Simulation summary

compound & symmetry & system & functional & remark & formation energy [eV] \\
\hline
tetragonal Mn2Pd7Sn3 & I4/mmm, tetragonal & neutral Mn-on-Sn antisite defect (8-fold site), 24-atom cell, from the pure elements & PET-OMat-S (machine-learned potential) & doubtful: it relaxed to a cell whose proportions differ from the given one's by over 8% & 0.91 \\
tetragonal La2IrPd3Ga4 & P-4m2, tetragonal & neutral Pd self-interstitial, 30-atom cell, from the pure elements & DFT-r2SCAN & - & 0.58 \\
monoclinic WTi3O8 & P2/m, monoclinic & neutral Ti vacancy (site 2 of 2), 24-atom cell, from the pure elements & WC & doubtful: it includes the strain energy of another functional's geometry & 6.27 \\
SrNi4SbAs2 & P4/mmm & neutral H interstitial, 32-atom cell, from the pure elements & DFT-HSE06 & doubtful: it includes the strain energy of another functional's geometry & -0.02 \\
orthorhombic MgNb2S4 & Pnnm, orthorhombic & neutral Nb-on-Mg antisite defect, 28-atom cell, from the pure elements & DFT-r2SCAN & - & 1.81 \\
hexagonal Ti2Ta3Ge3 & P6_3/mcm, hexagonal & neutral Ti vacancy, 32-atom cell, from the pure elements & DFT-PBEsol & - & 2.13 \\
monoclinic Ge5Si2C & Cm, monoclinic & neutral Si-on-C antisite defect, 32-atom cell, from the pure elements & DFT-PBEsol & doubtful: it relaxed to a cell whose proportions differ from the given one's by over 8% & -1.97 \\
tetragonal YIr4Ge6 & I-42m, tetragonal & neutral Y self-interstitial, 33-atom cell, from the pure elements & PET-OMat-S (machine-learned potential) & - & 0.40 \\
rhombohedral KNaSn2Cl6 & R3, rhombohedral & neutral Sn self-interstitial, 30-atom cell, from the pure elements & DFT-PBEsol & - & 1.42 \\
YSc2Rh3 & P4/mmm & neutral Rh vacancy (13-fold site), 24-atom cell, from the pure elements & DFT-PBEsol & - & 2.04 \\
monoclinic Zr4Mo4CN7 & Pm, monoclinic & neutral N self-interstitial, 32-atom cell, from the pure elements & GAM & doubtful: it includes the strain energy of another functional's geometry & 0.89 \\
orthorhombic Fe4Co3NiB4 & Amm2, orthorhombic & neutral Fe vacancy (site 2 of 3), 36-atom cell, from the pure elements & r²SCAN+rVV10 & doubtful: it includes the strain energy of another functional's geometry & 2.20 \\
tetragonal LiMgBN2 & I-4m2, tetragonal & neutral Mg vacancy, 45-atom cell, from the pure elements & r²SCAN+rVV10 & doubtful: it includes the strain energy of another functional's geometry & 7.10 \\
rhombohedral Ti4Rh3 & R-3, rhombohedral & neutral Ti vacancy (next to 7 Rh and 1 Ti), 28-atom cell, Rh-rich & TM & doubtful: it includes the strain energy of another functional's geometry & 1.21 \\
tetragonal Cs2HfBrI5 & I4mm, tetragonal & neutral Hf self-interstitial, 36-atom cell, from the pure elements & DFT-r2SCAN & - & 3.54 \\
In4As3Sb & I-42m & neutral As vacancy (site 1 of 2), 32-atom cell, from the pure elements & MACE-MPA-0 (machine-learned potential) & - & 1.62 \\
Y4ZnN3 & P63/mmc & neutral N vacancy (site 1 of 2), 48-atom cell, from the pure elements & DFT-r2SCAN & - & 4.12 \\
tetragonal Ta4Pt & I4/m, tetragonal & neutral Pt vacancy, 25-atom cell, Ta-rich & DFT-r2SCAN & - & 2.53 \\
trigonal Sn2Sb2Te5 & P-3m1, trigonal & neutral Te vacancy (next to 3 Sb), 36-atom cell, from the pure elements & r²SCAN+rVV10 & - & 1.85 \\
monoclinic TiSn2PtS8 & P2/m, monoclinic & neutral S-on-Sn antisite defect (site 1 of 2), 24-atom cell, from the pure elements & r²SCAN+D3(BJ) & - & 3.24 \\
LaGe5 & Immm & neutral Ge vacancy (10-fold site), 24-atom cell, Ge-rich & DFT-PBEsol & - & 0.14 \\
LiZrCoGe & F-43m & neutral Co-on-Li antisite, 32-atom cell, from the pure elements & DFT-r2SCAN & - & 0.78 \\
tetragonal YPtAu2 & I-4m2, tetragonal & neutral Pt vacancy, 36-atom cell, from the pure elements & SevenNet-0 (machine-learned potential) & - & 0.94 \\
tetragonal MoPt9Cu2 & P4/mmm, tetragonal & neutral Mo vacancy, 48-atom cell, from the pure elements & DFT-r2SCAN & - & 1.21 \\
tetragonal ScPd14Zn & P4/mmm, tetragonal & neutral B interstitial defect, 32-atom cell, from the pure elements & DFT-PBEsol & - & -1.01 \\
tetragonal Rh2NiAl3 & P4/mmm, tetragonal & neutral Al vacancy (8-fold site), 24-atom cell, from the pure elements & MS0 & doubtful: it includes the strain energy of another functional's geometry & 2.91 \\
rhombohedral BaSrBiAt & R3m, rhombohedral & neutral Ba-on-Sr antisite defect, 28-atom cell, from the pure elements & r²SCAN+D3(BJ) & - & -0.19 \\
NbMo3C2N2 & P-6m2 & neutral Mo vacancy (next to 6 C), 32-atom cell, from the pure elements & DFT (LDA) & doubtful: it includes the strain energy of another functional's geometry & 6.75 \\
rhombohedral ordered CdS0.5Te0.5 & R3m, rhombohedral & neutral Cu interstitial defect, 48-atom cell, from the pure elements & SevenNet-l3i5 (machine-learned potential) & - & 0.94 \\
trigonal BaInTeO6 & P312, trigonal & neutral In self-interstitial, 27-atom cell, from the pure elements & DFT (LDA) & doubtful: it includes the strain energy of another functional's geometry & -6.57 \\
orthorhombic La5Ge2Sb & Fmmm, orthorhombic & neutral Sb vacancy, 32-atom cell, from the pure elements & DFT-r2SCAN & - & 3.98 \\
monoclinic NaCdSbS3 & C2/c, monoclinic & neutral Cd vacancy (site 1 of 2), 24-atom cell, from the pure elements & r²SCAN+SOC & doubtful: it includes the strain energy of another functional's geometry & 3.52 \\